1. zinc-blende GaAs (space group F-43m), Sn on Ga's site next to a vacancy of Ga, charge 0, spin 1, about Cs symmetry, nucleus: Ga with 4 As at 2.44 to 2.47 Å, 4.58 Å from the atom with the most spin, mean of 2 alike: DFT-HSE06 (remark: probably depends on the cell's size; the isotropic part lacks core polarization) Fermi contact term for ⁶⁹Ga -21.8 MHz, ⁶⁹Ga anisotropic hyperfine parameter b (A∥ = a + 2b) 1.21 MHz
2. wurtzite GaN (space group P63mc), Au on Ga's site, charge -1, spin 1/2, about C3v symmetry, nucleus: Ga with 4 N at 1.92 to 1.96 Å, 3.21 Å from the atom with the most spin, mean of 3 alike: DFT-HSE06 (remark: the isotropic part lacks core polarization) Fermi contact term for ⁶⁹Ga -45.6 MHz, ⁶⁹Ga anisotropic hyperfine parameter b (A∥ = a + 2b) 1.00 MHz
3. beta-Ga₂O₃ (space group C2/m, monoclinic), vanadium substitutional on gallium, charge 0, spin 1, on the Ga site with 6 O at a mean 2.00 Å, about Cs symmetry, nucleus: Ga with 4 O at 1.83 to 1.86 Å, 3.33 Å from the atom with the most spin, mean of 2 alike: r2SCAN on HSE06 geometries (remark: the isotropic part lacks core polarization; in a test radical the isotropic part was over 25% off the all-electron value) Fermi contact term for ⁶⁹Ga 26.2 MHz, ⁶⁹Ga anisotropic hyperfine parameter b (A∥ = a + 2b) 1.02 MHz